Calculated properties

With DFT (r2SCAN), we obtain for Nb5W4 (P-3m1) a density of 13.13 g/cm³, an energy above competing phases of 4 meV/atom, a cohesive energy of 7.15 eV/atom and a states at Fermi level of 0.77 per eV per atom.
With DFT (r2SCAN), we obtain for Pt3Cs2Se4 (Fmmm) a net moment of 0.00 μB per atom.
With r2SCAN+rVV10, we obtain for ZnCuAgGeSe4 (I-4) a net moment of 0.00 μB per atom.
With r2SCAN+rVV10, we obtain for zircon-type VHoO4 an electrons' distance to the next band at their edge of 0.71 eV, a holes' least distance to the next band, among the states near their edge of 0.06 eV, a hole mass in the lightest direction of 3.41 mₑ, a hole mass in the heaviest direction of 6.75 mₑ, a distance from the holes' edge to the other spin's of 0.00 eV and a holes' distance to the next band at their edge of 0.37 eV.
With r2SCAN+rVV10, we obtain for ZrFeSi (Pnma) (no spin) a density of 6.63 g/cm³, a cohesive energy of 5.89 eV/atom and a states at Fermi level of 0.328 per eV per atom.
Calculations on the (0001) face of Ni3Co3Fe (R3) (slab: large) with DFT (r2SCAN) yield an adsorption energy of F by r2SCAN of -0.786 eV.
With r2SCAN, against HSE06's band edges, we obtain for an Al substitutional on Ti in SnTiO4 (Cmmm) a defect's acceptor level, above the valence-band top of 0.69 eV and a defect's deepest level, from the nearer band edge of 0.69 eV.
Calculations on a S substitutional on As in ordered BeGeAs1.5P0.5 (C2) with the study of a defect in HSE06 (with r2SCAN's lattice and size correction) yield a defect's deepest level by HSE06, from the nearer band edge of 0.13 eV and a S's donor level below the conduction-band bottom, by HSE06 of 0.13 eV.
With r2SCAN+U, we obtain for Mn8Ba8O21 (Pm) a density of 5.91 g/cm³ and an energy above competing phases of -1 meV/atom.
With DFT (r2SCAN), we obtain for V3IrIn12O28 (Cm) an energy of formation of -1.87 eV per atom.
Calculations on Sn5Sr3 (Cmcm) with BEEF-vdW yield an energy of formation of -0.55 eV per atom.
With r2SCAN+rVV10, we obtain for the (001) surface of HfTe (P4/nmm) a surface energy of 0.27 J/m².
With DFT (r2SCAN), we obtain for orthorhombic Ba2SiO4 an energy of formation of -3.26 eV per atom. When it is measured, the formation enthalpy is -2272.3 kJ/mol (orthorhombic, 298 K).
Calculations on CaMn(CO3)2 (R-3) with DFT (r2SCAN) yield a volume of 11.2 Å³ per atom.
With r2SCAN+rVV10, we obtain for the (110) face of VCu3Te2Se2 (Cmm2) a surface energy of 0.59 J/m².
With HSEsol, we obtain for Ag2TeO3 (P2_1/c) a calculated least direct gap of 3.31 eV, a calculated band gap with spin-orbit coupling of 3.11 eV, a density of 7.24 g/cm³ and an energy above competing phases of 64 meV/atom.